tetragonal Tl₂Ga₄Te₉ (space group #83) was studied in DFT (r2SCAN), where its volume per atom equals 32.5 Å3/atom.
orthorhombic Mo₆B₅ (space group #38) was studied in DFT-PBEsol, where its shear modulus μ equals 181 GPa and its Young modulus equals 456 GPa.
Within Boltzmann equation in PET-MAD, on a structure that the potential relaxed and DFT didn't, rhombohedral Ti₅Ni₄CuGaGe₄ (space group #160) (temperature: 300) is found to have a relative coherence contribution to the lattice thermal conductivity at 300 K (BTE, machine-learned potential) of 1.94 %, a 4ph share of the total scattering rate of heat-carrying phonons at 300 K (phonon BTE with an ML potential) of 3.9 %, a phonon mean free path at which the normalized cumulative κ_L reaches 0.5 (BTE with an MLFF, T = 300 K) of 43.5 nm, a lattice thermal conductivity κ_a at 300 K (Boltzmann transport, ML potential) of 14.36 W/mK, a BTE-calculated LTC along the b axis at 300 K using a machine-learning force field (MLFF) of 14.36 W/mK and a phonon thermal conductivity along the c axis at 300 K from the BTE with an ML potential of 10.11 W/mK.
Within vdW-DF3-opt2, orthorhombic Nb₂WTe₃S₆ (space group #26) is found to have a net spin moment of 0.00 Bohr magnetons per atom.
Within DFT (r2SCAN), orthorhombic RuOs (space group #51) is found to have a density of 17.60 g/cm^3, a ΔE vs. competing phases of -1 meV/atom, a cohesive energy E_c of 7.22 eV/atom and a density of states at the Fermi level of 0.62 per eV per atom.
Within G0W0 from r2SCAN (with r2SCAN's spin-orbit coupling added), orthorhombic RbSbTeO₆ (space group #74) is found to have a calculated minimum direct band gap (G0W0+SOC) of 3.99 eV and a calculated G0W0+SOC direct–fundamental gap difference of 0.39 eV.
Within DFT (r2SCAN), orthorhombic ZrSn₃O₈ (space group #31) is found to have a lattice thermal conductivity along the a axis at 300 K from the Boltzmann transport equation with r2SCAN of 33.88 W/mK, a lattice thermal conductivity along the b axis at 300 K (BTE, r2SCAN) of 21.45 W/mK, a c-axis lattice thermal conductivity at 300 K from the Boltzmann transport equation with r2SCAN of 21.62 W/mK, a phonon mean free path at 50% cumulative lattice thermal conductivity at 300 K (BTE, r2SCAN) of 60.8 nm, a Tr(κ_L)/3 of the isotopically pure material at 300 K (BTE, r2SCAN functional) of 26.49 W/mK and a four-phonon contribution to the total scattering rate of heat-carrying phonons at 300 K (BTE, r2SCAN) of 4.0 %.
orthorhombic Cs₂InAsTe (space group #46) was studied in hybrid DFT (HSE06), where its calculated E_g equals 2.03 eV.
Within DFT (r2SCAN), cubic Sc₈CO₇ (space group #225) is found to have a density of 4.47 g/cm^3, a ΔE vs. competing phases of 36 meV/atom and a density of states at the Fermi level of 0.36 per eV per atom.
rhombohedral magnesium orthotellurate (space group #148) (temperature: 300) was studied in Boltzmann equation in PET-MAD, on a structure that the potential relaxed and DFT didn't, where its relative coherence contribution to the lattice thermal conductivity at 300 K (BTE, machine-learned potential) equals 7.62 %, its 4ph share of the total scattering rate of heat-carrying phonons at 300 K (phonon BTE with an ML potential) equals 5.9 %, its phonon mean free path at which the normalized cumulative κ_L reaches 0.5 (BTE with an MLFF, T = 300 K) equals 36.9 nm, its lattice thermal conductivity κ_a at 300 K (Boltzmann transport, ML potential) equals 8.23 W/mK, its BTE-calculated LTC along the b axis at 300 K using a machine-learning force field (MLFF) equals 8.23 W/mK and its phonon thermal conductivity along the c axis at 300 K from the BTE with an ML potential equals 7.49 W/mK.
Within r2SCAN, from the optical spectrum, orthorhombic Li₂Cu₅Zn₅ (space group #25) is found to have a Drude plasma frequency of 8.09 eV.
rhombohedral LiAlTi₂O₆ (space group #146) was studied in DFT (r2SCAN), where its net spin moment equals 0.00 Bohr magnetons per atom.
Within DFT (r2SCAN), the (102) surface of Sr3Hg2H4 (space group I4/mmm) is found to have a surface energy per unit area of 0.51 J m⁻².
The (110) surface of orthorhombic WTc₂H (space group #71) was studied in r2SCAN+rVV10, where its surface energy per unit area equals 2.72 J m⁻².
Na2Cd2Te3 (space group C2/c) (temperature: 300) was studied in Boltzmann equation in PET-MAD, on a structure that the potential relaxed and DFT didn't, where its relative coherence contribution to the lattice thermal conductivity at 300 K (BTE, machine-learned potential) equals 36.00 %, its 4ph share of the total scattering rate of heat-carrying phonons at 300 K (phonon BTE with an ML potential) equals 25.0 %, its phonon mean free path at which the normalized cumulative κ_L reaches 0.5 (BTE with an MLFF, T = 300 K) equals 15.0 nm, its lattice thermal conductivity κ_a at 300 K (Boltzmann transport, ML potential) equals 0.37 W/mK, its BTE-calculated LTC along the b axis at 300 K using a machine-learning force field (MLFF) equals 0.53 W/mK and its phonon thermal conductivity along the c axis at 300 K from the BTE with an ML potential equals 0.46 W/mK.
Within hybrid DFT (HSE06), orthorhombic Ba₃AlO₄F (space group #62) is found to have a calculated E_g of 4.93 eV.
monoclinic Cr₂TiV₂O₁₀ (space group #11) (temperature: 300) was studied in r2SCAN+U (remark: without scattering by spins), where its lattice thermal conductivity along the most conductive direction at 300 K (BTE, r2SCAN+U) equals 15.81 W/mK, its average lattice thermal conductivity of the isotopically pure crystal at 300 K (BTE, r2SCAN+U) equals 13.34 W/mK, its κ_L along a at 300 K (BTE, r2SCAN+U) equals 13.84 W/mK, its lattice contribution to the thermal conductivity along b at 300 K (Peierls–Boltzmann equation, r2SCAN with a Hubbard U correction) equals 15.81 W/mK and its phonon thermal conductivity in the c direction at 300 K from the BTE with r2SCAN+U force constants equals 10.04 W/mK.
Within Boltzmann equation in r2SCAN+rVV10, rhombohedral InGaTe₂ (space group #160) (temperature: 300) is found to have an orientation-averaged phonon thermal conductivity at 300 K from r²SCAN Boltzmann transport calculations of 6.03 W/mK, a lowest directional κ_L at 300 K (r2SCAN, phonon BTE) of 1.25 W/mK, a ratio of maximum to minimum directional lattice thermal conductivity at 300 K from the Boltzmann transport equation with the r2SCAN functional of 6.76, an average phonon linewidth-to-frequency ratio at 300 K from the Boltzmann transport equation with r2SCAN of 0.92 % and a relative coherence contribution to the lattice thermal conductivity at 300 K (BTE, r2SCAN) of 0.33 %.
KNaLiP7 (space group P212121) (temperature: 300) was studied in Boltzmann equation in r2SCAN, where its κ_l,avg at T = 300 K (r²SCAN) equals 0.46 W/mK, its lowest directional κ_L at 300 K (r2SCAN, phonon BTE) equals 0.43 W/mK, its ratio of maximum to minimum directional lattice thermal conductivity at 300 K from the Boltzmann transport equation with the r2SCAN functional equals 1.13, its average phonon linewidth-to-frequency ratio at 300 K from the Boltzmann transport equation with r2SCAN equals 5.80 % and its relative coherence contribution to the lattice thermal conductivity at 300 K (BTE, r2SCAN) equals 42.00 %.
Within DFT (r2SCAN), LaY2Ga (space group P4/mmm) is found to have a volume per atom of 28.9 Å3/atom.
Within hybrid DFT (HSE06), hexagonal NiHf₃Se₆ (space group #185) is found to have a calculated direct band gap of 1.44 eV.
Cu2SiF8 (space group C2/m) was studied in r2SCAN+U+rVV10, where its net spin moment equals 0.00 Bohr magnetons per atom.
Within r2SCAN+U, the (111̄) surface of monoclinic LaCuO₃ (space group #14) is found to have a surface energy per unit area of 0.77 J m⁻².
Within r2SCAN+rVV10, hexagonal Sc₃BeB₅ (space group #189) is found to have a net spin moment of 0.00 Bohr magnetons per atom.
Ag2ZnGeS4 (space group P-42m) was studied in DFT (r2SCAN), where its ΔH_f equals -0.45 eV/atom. When Ag2ZnGeS4 (phase not stated) is measured, the formation enthalpy is -448.9 kJ/mol (298.15 K, from equilibrium with GeS, Ge and ZnS, extrapolated from about 500 K, EMF of galvanic cells).
hexagonal FePd₃ (space group #194) was studied in phonons alone in PBEsol, with the spins held in order, at 300 K, where its intrinsic (phonon-limited) resistivity ρ at 300 K equals 4.63 μΩ·cm and its phonon-limited electron mean free path at 300 K equals 48.6 nm.
Within DFT (r2SCAN), cubic MnAu₃ (space group #221) is found to have a density of 15.65 g/cm^3, a ΔE vs. competing phases of 47 meV/atom, a cohesive energy E_c of 3.56 eV/atom and a density of states at the Fermi level of 0.38 per eV per atom.
rhombohedral MgGe₄S₂ (space group #166) (wavelength: 850, thickness: 1500, diameter: 30, bias: 3, gap: HSE06, bands: hse06, shift: 0.22) was studied in a photodiode's simulation (drift-diffusion from r2SCAN and HSE06, with an input set by hand) (remark: with an input set by hand), where its photodiode cut-off frequency equals 27.18 GHz, its quantum efficiency at a wavelength of 850 nm equals 7 %, its bandwidth × quantum efficiency equals 1.86 GHz and its saturation current density J_sat equals 3760.8 A/cm².
Within HSE06, on the structure from r2SCAN+U, of the electrons alone, at long wavelengths, triclinic La₂NiTiO₆ (space group #2) is found to have an index of refraction of 2.220 and a linear birefringence of 0.031.
Within DFT (r2SCAN), Al3Te5 (space group Pmma) is found to have a bulk modulus of 24 GPa.
orthorhombic Zr₂MnNi₃Sb₃ (space group #44) was studied in DFT (r2SCAN), where its density equals 7.73 g/cm^3, its ΔE vs. competing phases equals 14 meV/atom, its cohesive energy E_c equals 4.65 eV/atom and its density of states at the Fermi level equals 0.34 per eV per atom.
Within DFT (r2SCAN), cubic Nb₆AlSn (space group #200) is found to have a shear modulus μ of 45 GPa and a Young modulus of 124 GPa.